Calculated properties

When ordered NiSi0.75Ge0.25 [Pm] (ε_biax = -2.4% in the (010) plane) is calculated with PBEsol, the average volume per atom is 11.9 Å3/atom.
When ordered SnS1.75Se0.25 [P3m1] is calculated with PBE+D3(BJ), the hole effective mass (harmonic mean over directions) is 0.538 mₑ.
When Cs2PdAuF6 [Fm-3m] is calculated with PBE+rVV10L+U, the DOS within ~0.2 eV of E_F is 0.312 states/eV per atom.
When SnGe2SiO8 [C2/m] (+0.5% uniaxial strain along [001]) is calculated with PBEsol, the electron effective mass is 0.26 mₑ.
We ran PBEsol on ordered Cd0.5Hg0.5Se [P3m1] and found that its mass per unit volume is 6.822 g/cm3, its mean nearest-neighbor separation is 2.647 Å, its cell parameter a is 4.329 Å, its unit-cell parameter c is 7.062 Å and its average of the 4 shortest interatomic distances from the Se site is 2.650 Å.
We ran PET-OMat-S (machine-learned potential) on CrTeO6 [P4mm] and found that its shear modulus (VRH average) is 42.85 GPa, its Young's modulus E in the Hill approximation is 115.0 GPa, its elastic stiffness constant C11 is 249.3 GPa, its elastic stiffness constant C12 is 129.7 GPa, its elastic stiffness constant C13 is 28.52 GPa and its elastic stiffness constant C33 is 239.1 GPa.
When BaSrNiWO6 [F-43m] (+1.6% uniaxial strain along [001], other dimensions held) is calculated with r2SCAN, the mean nearest-neighbor separation is 2.124 Å, the shortest center-to-vertex distance in the Sr coordination polyhedron is 2.826 Å and the longest center-to-vertex distance in the Sr coordination polyhedron is 2.848 Å.
We ran PBEsol on Be3InPBi2 [P-6m2] and found that its DOS within ~0.2 eV of E_F is 0.352 states/eV per atom.
When Ba2TaOsO6 [P4/mmm] is calculated with PBEsol, the heat of formation is -2.49 eV/atom.
We ran SevenNet-0 (machine-learned potential) on PbFeO3 [Pm-3m] and found that its average volume per atom is 12.3 Å3/atom.
When cubic perovskite RbPbCl3 [Pm-3m] is calculated with vdW-DF2, the calculated VBM–CBM gap is 2.20 eV.
We ran vdW-DF-cx on AlIn2GaO6 [R3] and found that its electron effective mass is 0.21 mₑ.
We ran r²SCAN+D3(BJ) on ordered WSe1.5S0.5 [Cm] (ε_biax = +1.6% in the (001) plane) and found that its average volume per atom is 20.5 Å3/atom.
We ran PET-MAD-S 1.6 (machine-learned potential) on Ba2ZrTiO6 [P4mm] (relaxed from P4mm) and found that its average volume per atom is 13.9 Å3/atom.
When NiAsSe3 [C2/m] (-3.6% biaxial strain in the (001) plane, other dimensions held) is calculated with rev-vdW-DF2, the DOS within ~0.2 eV of E_F is 0.606 states/eV per atom, the strain energy is 25.45 meV/atom and the average in-plane normal stress (+ tensile, − compressive) is -5.770 GPa.
When ordered Ir2Ge0.5Si0.5 [R-3m] is calculated with PBEsol, the DOS within ~0.2 eV of E_F is 0.865 states/eV per atom.